Simulation summary

HSE gives Cs2KTiF6 (011) (Immm) (terminated by half a plane of K, with Cs beneath, from the bulk band edges) (remark: The ionisation energy lies outside the usual range, so it may be wrong) an E_vac − E_CBM of -0.90 eV. r²SCAN predicts that the (10-10) surface of Na2O2 (P-62m) (ending in Na over 2 O, Na and Na2O2, from the bulk band edges) has an E_vac − E_CBM of 1.28 eV. r²SCAN predicts that ScNbCo2Bi2 (001) (Pmn21) (terminated by half a plane of Co, with Co and NbBi beneath, from the bulk band edges) has an E_vac − E_CBM of 2.98 eV. HSE gives the (001) surface of Fe4O5 (Cmcm) (ending in Fe over O and FeO, from the bulk band edges) an E_vac − E_CBM of 4.29 eV. HSE gives Ti3Pt4Bi2Sb2 (110) (I-42m) (TiPt2Sb2-terminated, with Pt beneath, from the bulk band edges) an E_vac − E_CBM of 3.90 eV. r²SCAN predicts that the (110) surface of Cu2CdSiTe2S2 (C2) (ending in half a plane of Cd over S, from the bulk band edges) has an E_vac − E_CBM of 4.12 eV. HSE gives Al4SnO7 (210) (Pmn21) (AlO3-terminated, with Al beneath, from the bulk band edges) an E_vac − E_CBM of 2.90 eV. HSE gives the (001) surface of Na2Zn(OH)4 (P21/c) (ending in H (out of OH) over O, H, Na, O (out of OH) and Zn, from the bulk band edges) an E_vac − E_CBM of 1.09 eV.